{"compound": "OH-terminated α-quartz SiO2(0001) with 9.7 OH nm⁻² as geminal silanols", "system": "C atom (in C8H26N4Sn; bonded to 3 H and N; one of 8 alike) of reacted Sn(NMe2)4 (turned into C8H26N4Sn (with H2 from the slab, on O)), coverage = 0.70/nm2", "method": "PBEsol ΔSCF on r2SCAN+rVV10 geometries", "remark": "its lab check passed, but had no case like this; other products may be lower", "C 1s XPS peak position on a binding-energy scale zeroed at the adsorbate-free surface's vacuum level and calibrated with one measured line [eV]": 291.52}